Simulation summary

* Mg2La on InP(110): r2SCAN with HSE06 band edges (remark: this method failed its lab check) electron barrier height 0.08 eV, hole barrier height 1.25 eV
* 1L antimonene/Ca2N: r2SCAN+rVV10 with HSE06 band edges (remark: the sheet didn't stay whole; this method failed a lab check: a barrier's change between two contacts, against spectra) electron barrier height 0.582 eV, hole barrier height 0.888 eV
* rutile-type IrO2(100)/cubic InAs(110) interface: r2SCAN+rVV10 with HSE06 band edges (remark: this method failed a lab check: a barrier's change between two metals on one substrate) electron barrier height -0.20 eV, hole barrier height 0.49 eV
* Be(0001)/wurtzite-structured AlN(11−20): r2SCAN+rVV10 with HSE06 band edges electron barrier height 2.83 eV
* Mo(110)/ilmenite-structured ZnTiO3(0001): r2SCAN+rVV10 with HSE06 band edges electron barrier height 1.11 eV
* Pb/GaP(110): r2SCAN with HSE06 band edges (remark: this method failed a lab check: a barrier's change between two contacts on one III–V crystal; this method failed a lab check: a barrier's change between two nitrides or other such compounds on Si or Ge) electron barrier height 1.45 eV, hole barrier height 0.78 eV
* Ni3Ge/SiGe(001): r2SCAN with HSE06 band edges electron barrier height 0.68 eV, hole barrier height 0.35 eV
* AuSn/GaAs(001): r2SCAN with HSE06 band edges (remark: this method failed its lab check) electron barrier height 0.61 eV, hole barrier height 0.62 eV
* monoclinic Pt3Si(10-1)/hexagonal LaSeF(10-10) interface: r2SCAN+rVV10 with HSE06 band edges (remark: this method failed a lab check: a barrier's change between two metals on one substrate) electron barrier height 1.32 eV, hole barrier height 1.12 eV
* 1L ZrSe3/Pt(111): r2SCAN+rVV10 with HSE06 band edges (remark: the sheet didn't stay whole; this method failed a lab check: a barrier's change between two contacts, against spectra) electron barrier height 0.337 eV, hole barrier height 0.887 eV
* 1L GaTe/NiAl(110): r2SCAN+rVV10 with HSE06 band edges (remark: this method failed a lab check: a barrier's change between two contacts, against spectra) electron barrier height 0.473 eV, hole barrier height 1.65 eV
* 1L SnS/RuAl(110): r2SCAN+rVV10 with HSE06 band edges (remark: this method failed a lab check: a barrier's change between two contacts, against spectra) electron barrier height 0.997 eV, hole barrier height 1.141 eV
* tetragonal W2B(001)/monoclinic Al2O3(100) interface: r2SCAN+rVV10 with HSE06 band edges (remark: this method failed a lab check: a barrier's change between two metals on one substrate) electron barrier height 1.79 eV, hole barrier height 4.85 eV
* Pt7Cu/GaN(0001): r2SCAN with HSE06 band edges (remark: this method failed its lab check) electron barrier height 1.60 eV, hole barrier height 1.55 eV
* 3C-Ag(110)/orthorhombic LaRhO3(001) interface: r2SCAN+rVV10 with HSE06 band edges (remark: this method failed a lab check: a barrier's change between two metals on one substrate) electron barrier height 1.12 eV, hole barrier height 1.03 eV
* 1L α-In2Se3 (octahedral In down)/ZrSiTe: r2SCAN+rVV10 with HSE06 band edges (remark: this method failed a lab check: a barrier's change between two contacts, against spectra) electron barrier height -0.085 eV, hole barrier height 1.623 eV
* Ni2P on ZnO(10-10): r2SCAN with HSE06 band edges (remark: this method failed its lab check) electron barrier height 0.27 eV, hole barrier height 2.23 eV
* cubic La(100)/trigonal Pr2O2Se(01-11) interface: r2SCAN+rVV10 with HSE06 band edges (remark: this method failed a lab check: a barrier's change between two metals on one substrate; 4f levels left out) electron barrier height 0.36 eV, hole barrier height 2.64 eV
* Rh(111)/Ti-ended tetragonal perovskite-structured PbTiO3(100): r2SCAN+rVV10 with HSE06 band edges electron barrier height 1.12 eV
* Fm-3m Co2FeSi(111) on P63/mmc BN(0001): r2SCAN+rVV10 with HSE06 band edges (remark: this method failed a lab check: a barrier's change between two metals on one substrate) electron barrier height 3.33 eV, hole barrier height 2.18 eV
* Ir(111) on Sr-ended SrZrO3(010) (orthorhombic perovskite structure): r2SCAN+rVV10 with HSE06 band edges electron barrier height 2.21 eV
* Y3Au2/Ge(001): r2SCAN with HSE06 band edges (remark: this method failed its lab check) electron barrier height 0.25 eV, hole barrier height 0.41 eV
* Pm-3m PrMg(110) on Pnma GdGaO3(001): r2SCAN+rVV10 with HSE06 band edges (remark: this method failed a lab check: a barrier's change between two metals on one substrate; 4f levels left out) electron barrier height 2.07 eV, hole barrier height 3.76 eV
* 1L MoS2–Al2Zn2O5 interface: r2SCAN with hybrid band edges (remark: a learned potential made the glass; this method failed its lab check) conduction-band offset ΔE_c (Al2Zn2O5 relative to MoS2) 1.487 eV, valence-band offset ΔE_v (barrier for holes) 1.724 eV
* α-Ti3SiC2(0001)/trigonal La2O3(0001) interface: r2SCAN+rVV10 with HSE06 band edges (remark: this method failed a lab check: a barrier's change between two metals on one substrate) electron barrier height 0.74 eV, hole barrier height 4.54 eV
* WNi4 on 3C-SiC(001): r2SCAN with HSE06 band edges (remark: this method failed its lab check) electron barrier height 0.60 eV, hole barrier height 1.62 eV
* 1L WSe2–B0.8Hf0.2O1.37N0.15 interface: r2SCAN with hybrid band edges (remark: a learned potential made the glass; this method failed its lab check) conduction-band offset ΔE_c (B0.8Hf0.2O1.37N0.15 relative to WSe2) 2.152 eV, valence-band offset ΔE_v (barrier for holes) 4.079 eV
* Fm-3m Pt(111) on Pnma YCuS2(100): r2SCAN+rVV10 with HSE06 band edges (remark: this method failed a lab check: a barrier's change between two metals on one substrate) electron barrier height 1.05 eV, hole barrier height 1.61 eV
* 1L GeSe/RuO2(110): r2SCAN+rVV10 with HSE06 band edges (remark: the sheet didn't stay whole; this method failed a lab check: a barrier's change between two contacts, against spectra) electron barrier height 1.109 eV, hole barrier height 0.761 eV
* orthorhombic V3B4(001)/tetragonal Si3Ge(112) [diamond structure (110)] interface: r2SCAN+rVV10 with HSE06 band edges (remark: this method failed a lab check: a barrier's change between two metals on one substrate) electron barrier height 0.63 eV, hole barrier height 0.19 eV
* MoP on H-terminated diamond(110): r2SCAN with HSE06 band edges (remark: this method failed its lab check) electron barrier height 4.92 eV, hole barrier height 0.38 eV
* ReSi/Si(001), with interfacial C: r2SCAN with HSE06 band edges (remark: this method failed its lab check) electron barrier height 0.69 eV, hole barrier height 0.42 eV